Calculated properties

Within ωB97M-V/SMD//B3LYP-D4, the fifth transition state in the aqueous oxidation of the Ga-P bond of Ga(OH)2(H2O)-PH2 (a cluster model of GaP) by H2O2 with H3O⁺ (3 further explicit waters, etchant at 1 mol/L, its parts already together, multistep oxidation; at this point: Ga-P breaks) is found to have a Ga-P Wiberg bond order (bond to the leaving group) of 0.27, an intrinsic atomic orbital charge on the central Ga of 1.31 e and an intrinsic atomic orbital charge on the leaving P of 0.64 e. Within ωB97M-V/SMD//B3LYP-D4, the second transition state in the aqueous cleavage of the Ga-P bond of Ga(OH)2(H2O)-PH2 (a cluster model of GaP) by acid hydrolysis with H3O⁺ (6 further explicit waters, etchant at 1 mol/L, hydrolysis; at this point: Ga-P breaks) is found to have a Ga-P Wiberg bond order (bond to the leaving group) of 0.27, an intrinsic atomic orbital charge on the central Ga of 1.30 e and an intrinsic atomic orbital charge on the leaving P of 0.14 e. Within ωB97M-V/SMD//B3LYP-D4, the second saddle point along the reaction path for Ga–P bond rupture by HF in water-solvated Ga(OH)2(H2O)-PH2 (cluster model for GaP) (2 further explicit waters, etchant at 1 mol/L, a path on which the metal first binds the new group; at this point: H transfer) is found to have a Ga-P Wiberg bond order (bond to the leaving group) of 0.78, an intrinsic atomic orbital charge on the central Ga of 1.22 e and an intrinsic atomic orbital charge on the leaving P of 0.02 e. Within ωB97M-V/SMD//B3LYP-D4, the transition state in the aqueous cleavage of the Ga-P bond of Ga(OH)2(H2O)-PH2 (a cluster model of GaP) by OH⁻ (no further explicit waters, etchant at 1 mol/L, hydrolysis; at this point: Ga-O forms, Ga-P breaks and H transfer) is found to have a Ga-P Wiberg bond order (bond to the leaving group) of 0.28, an intrinsic atomic orbital charge on the central Ga of 1.26 e, an intrinsic atomic orbital charge on the leaving P of -0.62 e and a Ga-O Wiberg bond order (forming bond) of 0.34. Within ωB97M-V/SMD//B3LYP-D4, the third intermediate in the aqueous oxidation of the Ga-P bond of Ga(OH)2(H2O)-PH2 (a cluster model of GaP) by H2O2 with H3O⁺ (3 further explicit waters, etchant at 1 mol/L, its parts already together, multistep oxidation; at this point: with the bond whole and a new group other than water on the metal after the oxidant has split) is found to have a Ga-P Wiberg bond order (bond to the leaving group) of 0.74, an intrinsic atomic orbital charge on the central Ga of 1.12 e and an intrinsic atomic orbital charge on the leaving P of 0.92 e. the second intermediate in the aqueous oxidation of the Ga-P bond of Ga(OH)2(H2O)-PH2 (a cluster model of GaP) by HO2⁻ (3 further explicit waters, etchant at 1 mol/L, multistep oxidation; at this point: with the bond whole and no new group other than water on the metal after the oxidant has split) was studied in ωB97M-V/SMD//B3LYP-D4, where its Ga-P Wiberg bond order (bond to the leaving group) equals 0.72, its intrinsic atomic orbital charge on the central Ga equals 1.12 e and its intrinsic atomic orbital charge on the leaving P equals 0.89 e. the second transition state for hydrolysis of the Ga–P bond in the GaP cluster model GaCl2(H2O)-PH2 in water (3 further explicit waters, in pure water, hydrolysis; at this point: Ga-P breaks) was studied in ωB97M-V/SMD//B3LYP-D4, where its Ga-P Wiberg bond order (bond to the leaving group) equals 0.27, its intrinsic atomic orbital charge on the central Ga equals 0.96 e and its intrinsic atomic orbital charge on the leaving P equals 0.14 e. the second intermediate in Ga–P bond cleavage of GaCl2(H2O)-PH2 (GaP cluster model) by HCl in water (3 further explicit waters, etchant at 1 mol/L, its parts already together, a path on which the metal first binds the new group; at this point: with the bond whole and a new group other than water on the metal) was studied in ωB97M-V/SMD//B3LYP-D4, where its Ga-P Wiberg bond order (bond to the leaving group) equals 0.51, its intrinsic atomic orbital charge on the central Ga equals 0.76 e and its intrinsic atomic orbital charge on the leaving P equals 0.26 e. the intermediate in the aqueous cleavage of the Ga-P bond of GaCl2(H2O)-PH2 (a cluster model of GaP) by water (3 further explicit waters, in pure water, hydrolysis; at this point: with the bond whole and no new group other than water on the metal) was studied in ωB97M-V/SMD//B3LYP-D4, where its Ga-P Wiberg bond order (bond to the leaving group) equals 0.49, its intrinsic atomic orbital charge on the central Ga equals 0.91 e and its intrinsic atomic orbital charge on the leaving P equals 0.25 e. Within ωB97M-V/SMD//B3LYP-D4, the second intermediate in the aqueous cleavage of the Ga-P bond of GaCl2(H2O)-PH2 (a cluster model of GaP) by HF (3 further explicit waters, etchant at 1 mol/L, a path on which the metal first binds the new group; at this point: with the bond whole and a new group other than water on the metal) is found to have a Ga-P Wiberg bond order (bond to the leaving group) of 0.53, an intrinsic atomic orbital charge on the central Ga of 0.94 e, an intrinsic atomic orbital charge on the leaving P of 0.27 e and a Ga-F Wiberg bond order (new bond) of 0.48. Within ωB97M-V/SMD//B3LYP-D4, transition state 3 in the aqueous-phase Ga–P scission of the GaP model cluster Ga(OH)2(H2O)-PH2 by H3PO4 (3 further explicit waters, etchant at 1 mol/L, a path on which the metal first binds the new group; at this point: Ga-P breaks) is found to have a Ga-P Wiberg bond order (bond to the leaving group) of 0.20, an intrinsic atomic orbital charge on the central Ga of 1.32 e and an intrinsic atomic orbital charge on the leaving P of 0.12 e. Within ωB97M-V/SMD//B3LYP-D4, the second intermediate in Ga–P bond cleavage of Ga(OH)2(H2O)-PH2 (GaP cluster model) by HF in water (1 further explicit water, etchant at 1 mol/L, a path on which the metal first binds the new group; at this point: with the bond whole and a new group other than water on the metal) is found to have a Ga-P Wiberg bond order (bond to the leaving group) of 0.64, an intrinsic atomic orbital charge on the central Ga of 1.27 e, an intrinsic atomic orbital charge on the leaving P of 0.29 e and a Ga-F Wiberg bond order (new bond) of 0.58. Within ωB97M-V/SMD//B3LYP-D4, the intermediate in the aqueous cleavage of the Ga-P bond of Ga(OH)2(H2O)-PH2 (a cluster model of GaP) by acid hydrolysis with H3O⁺ (6 further explicit waters, etchant at 1 mol/L, hydrolysis; at this point: with the bond whole and no new group other than water on the metal) is found to have a Ga-P Wiberg bond order (bond to the leaving group) of 0.44, an intrinsic atomic orbital charge on the central Ga of 1.24 e and an intrinsic atomic orbital charge on the leaving P of 0.22 e. Within ωB97M-V/SMD//B3LYP-D4, transition state 3 in the aqueous-phase Ga–P scission of the GaP model cluster Ga(OH)2(H2O)-PH2 by HBr (3 further explicit waters, etchant at 1 mol/L, its parts already together, a path on which the metal first binds the new group; at this point: Ga-P breaks) is found to have a Ga-P Wiberg bond order (bond to the leaving group) of 0.23, an intrinsic atomic orbital charge on the central Ga of 1.08 e and an intrinsic atomic orbital charge on the leaving P of 0.13 e. the first transition state in the aqueous cleavage of the Ga-P bond of GaCl2(H2O)-PH2 (a cluster model of GaP) by HCl (3 further explicit waters, etchant at 1 mol/L, its parts already together, a path on which the metal first binds the new group; at this point: H transfer) was studied in ωB97M-V/SMD//B3LYP-D4, where its Ga-P Wiberg bond order (bond to the leaving group) equals 0.81, its intrinsic atomic orbital charge on the central Ga equals 0.86 e and its intrinsic atomic orbital charge on the leaving P equals 0.04 e. Within ωB97M-V/SMD//B3LYP-D4, the first transition state for Ga–P bond cleavage in Ga(OH)2(H2O)-PH2 (GaP cluster model) by HF in water (3 further explicit waters, etchant at 1 mol/L, a path on which the metal first binds the new group; at this point: Ga-F forms, Ga-O breaks and 3 H transfers) is found to have a Ga-P Wiberg bond order (bond to the leaving group) of 0.93, an intrinsic atomic orbital charge on the central Ga of 1.07 e, an intrinsic atomic orbital charge on the leaving P of -0.23 e and a Ga-F Wiberg bond order (forming bond) of 0.20. the second saddle point along the reaction path for Ga–P bond rupture by HCl in water-solvated Ga(OH)2(H2O)-PH2 (cluster model for GaP) (3 further explicit waters, etchant at 1 mol/L, its parts already together, a path on which the metal first binds the new group; at this point: 3 H transfers) was studied in ωB97M-V/SMD//B3LYP-D4, where its Ga-P Wiberg bond order (bond to the leaving group) equals 0.75, its intrinsic atomic orbital charge on the central Ga equals 1.02 e and its intrinsic atomic orbital charge on the leaving P equals 0.02 e.